| crystal | symmetry | method | result |
|---|---|---|---|
| Nb2PtNi | I4/mmm, tetragonal | PET-OMat-S (machine-learned potential) | elastic tensor component C44 118.4 GPa; Hill-averaged Poisson ratio 0.318 |
| Na7BiO6 | R3, rhombohedral | MACE-MPA-0 (machine-learned potential) | elastic tensor component C44 35.06 GPa; Hill-averaged Poisson ratio 0.312; aggregate compressional wave velocity VP 4.785 km s⁻¹; transverse acoustic velocity vT in polycrystalline form 2.500 km s⁻¹; Debye temperature (elastic) 342.0 K |
| NbPt4 | I4/m | PET-OMat-S (machine-learned potential) | elastic tensor component C44 117.7 GPa; Hill-averaged Poisson ratio 0.346; aggregate compressional wave velocity VP 4.429 km s⁻¹; transverse acoustic velocity vT in polycrystalline form 2.147 km s⁻¹; Debye temperature (elastic) 285.5 K |
| TiMo2Si2C5 | P3m1, trigonal | PET-MAD-S 1.6 (machine-learned potential) | elastic tensor component C44 51.43 GPa; Hill-averaged Poisson ratio 0.319; aggregate compressional wave velocity VP 7.892 km s⁻¹; transverse acoustic velocity vT in polycrystalline form 4.069 km s⁻¹; Debye temperature (elastic) 596.1 K |
| Zr2MoRu | Fm-3m, cubic | GGA-PBEsol | elastic tensor component C44 53.48 GPa; direction-averaged ωp 6.909 eV; ⟨ρλ⟩ (orientational average) 6.322 10⁻¹⁶ Ω m²; Hill-averaged Poisson ratio 0.334; aggregate compressional wave velocity VP 5.462 km s⁻¹; transverse acoustic velocity vT in polycrystalline form 2.728 km s⁻¹ |
| chalcopyrite CuTlSe2 | - | GGA-PBEsol | elastic tensor component C44 27.26 GPa; ω_max(Γ) of the simulation cell 202.8 cm-1; Hill-averaged Poisson ratio 0.349; aggregate compressional wave velocity VP 3.409 km s⁻¹; transverse acoustic velocity vT in polycrystalline form 1.639 km s⁻¹; Debye temperature (elastic) 187.2 K |
| HgGa4P4Se | R3m, rhombohedral | PET-MAD-S 1.6 (machine-learned potential) | elastic tensor component C44 34.14 GPa; Hill-averaged Poisson ratio 0.263; aggregate compressional wave velocity VP 4.898 km s⁻¹; transverse acoustic velocity vT in polycrystalline form 2.779 km s⁻¹; Debye temperature (elastic) 330.0 K |
| K5NCl2 | R-3m, rhombohedral | PET-MAD-S 1.6 (machine-learned potential) | elastic tensor component C44 10.60 GPa; Hill-averaged Poisson ratio 0.302; aggregate compressional wave velocity VP 3.645 km s⁻¹; transverse acoustic velocity vT in polycrystalline form 1.940 km s⁻¹; Debye temperature (elastic) 206.5 K |
| CuPt4 | I4/m, tetragonal | EAM (force field) | elastic tensor component C44 97.80 GPa; Hill-averaged Poisson ratio 0.376; aggregate compressional wave velocity VP 4.327 km s⁻¹; transverse acoustic velocity vT in polycrystalline form 1.929 km s⁻¹; Debye temperature (elastic) 267.9 K |
| Pb3Sn2Se4Te | R3m, rhombohedral | GGA-PBEsol | elastic tensor component C44 48.41 GPa; Hill-averaged Poisson ratio 0.257; aggregate compressional wave velocity VP 3.485 km s⁻¹; transverse acoustic velocity vT in polycrystalline form 1.994 km s⁻¹; Debye temperature (elastic) 216.0 K |
| K2MgGeS4 | I-42m, tetragonal | MACE-MPA-0 (machine-learned potential) | elastic tensor component C44 9.66 GPa; Hill-averaged Poisson ratio 0.275; aggregate compressional wave velocity VP 4.264 km s⁻¹; transverse acoustic velocity vT in polycrystalline form 2.377 km s⁻¹; Debye temperature (elastic) 269.8 K |
| Ni8Sn | I4/mmm | PET-OMat-S (machine-learned potential) | elastic tensor component C44 95.75 GPa; Hill-averaged Poisson ratio 0.332; aggregate compressional wave velocity VP 5.431 km s⁻¹; transverse acoustic velocity vT in polycrystalline form 2.721 km s⁻¹; Debye temperature (elastic) 400.2 K |
| Mg2NiCu3 | R-3m, rhombohedral | SevenNet-0 (machine-learned potential) | elastic tensor component C44 33.86 GPa; Hill-averaged Poisson ratio 0.342; aggregate compressional wave velocity VP 5.129 km s⁻¹; transverse acoustic velocity vT in polycrystalline form 2.516 km s⁻¹; Debye temperature (elastic) 348.2 K |
| RbNa2LaI6 | R3, rhombohedral | SevenNet-l3i5+D3(BJ) (machine-learned potential) | elastic tensor component C44 4.03 GPa; Hill-averaged Poisson ratio 0.384; aggregate compressional wave velocity VP 2.113 km s⁻¹; transverse acoustic velocity vT in polycrystalline form 0.916 km s⁻¹; Debye temperature (elastic) 88.34 K |
| HgGaBr | P3m1, trigonal | r2SCAN+rVV10 | elastic tensor component C44 12.64 GPa; Hill-averaged Poisson ratio 0.350; aggregate compressional wave velocity VP 2.081 km s⁻¹; transverse acoustic velocity vT in polycrystalline form 0.999 km s⁻¹; Debye temperature (elastic) 109.4 K |
| BaIrSiO6 | P312 | HSE | elastic tensor component C44 38.07 GPa; largest atomic spin magnetic moment 1.360 Bohr magnetons; Hill-averaged Poisson ratio 0.311; aggregate compressional wave velocity VP 5.529 km s⁻¹; transverse acoustic velocity vT in polycrystalline form 2.893 km s⁻¹; Debye temperature (elastic) 402.3 K |
| NaTlSe2 | P-6m2, hexagonal | GGA-PBEsol | elastic tensor component C44 13.76 GPa; Hill-averaged Poisson ratio 0.341; aggregate compressional wave velocity VP 2.669 km s⁻¹; transverse acoustic velocity vT in polycrystalline form 1.311 km s⁻¹; Debye temperature (elastic) 144.6 K |
| Ba2YS3 | P-3m1 | PET-OMat-S (machine-learned potential) | elastic tensor component C44 44.38 GPa; Hill-averaged Poisson ratio 0.248; aggregate compressional wave velocity VP 4.635 km s⁻¹; transverse acoustic velocity vT in polycrystalline form 2.684 km s⁻¹; Debye temperature (elastic) 290.8 K |
| FePd | I41/amd, tetragonal | PET-OMat-S (machine-learned potential) | elastic tensor component C44 74.82 GPa; Hill-averaged Poisson ratio 0.368 |
| MgTiAuZn | F-43m, cubic | GGA-PBEsol | elastic tensor component C44 82.26 GPa; Hill-averaged Poisson ratio 0.320; aggregate compressional wave velocity VP 4.512 km s⁻¹; transverse acoustic velocity vT in polycrystalline form 2.320 km s⁻¹; Debye temperature (elastic) 305.7 K |
| Ag2ZnSiTe4 | I-42m | MACE-MPA-0 (machine-learned potential) | elastic tensor component C44 15.98 GPa; Hill-averaged Poisson ratio 0.357; aggregate compressional wave velocity VP 3.168 km s⁻¹; transverse acoustic velocity vT in polycrystalline form 1.495 km s⁻¹; Debye temperature (elastic) 159.4 K |
| CuGa2AsS2 | I-4m2, tetragonal | PET-MAD-S 1.6+D3(BJ) (machine-learned potential) | elastic tensor component C44 48.00 GPa; Hill-averaged Poisson ratio 0.293; aggregate compressional wave velocity VP 5.053 km s⁻¹; transverse acoustic velocity vT in polycrystalline form 2.734 km s⁻¹; Debye temperature (elastic) 336.0 K |
| Cd6HgSe3Te4 | R3m, rhombohedral | MACE-MPA-0 (machine-learned potential) | elastic tensor component C44 10.62 GPa; Hill-averaged Poisson ratio 0.342; aggregate compressional wave velocity VP 3.062 km s⁻¹; transverse acoustic velocity vT in polycrystalline form 1.501 km s⁻¹; Debye temperature (elastic) 154.9 K |
| Ta6CN5 | P-31m, trigonal | PET-MAD-S 1.6 (machine-learned potential) | elastic tensor component C44 184.2 GPa; Hill-averaged Poisson ratio 0.223; aggregate compressional wave velocity VP 5.801 km s⁻¹; transverse acoustic velocity vT in polycrystalline form 3.463 km s⁻¹; Debye temperature (elastic) 518.2 K |